monoclinic Cu2SiS3 (gap: HSE06, wavelength: 237, period: 100, width: 30, height: 150) was studied in r2SCAN with the gap of HSE06, with independent particles, where its n_film(237 nm) equals 2.65 and its film k at 237 nm equals 1.61.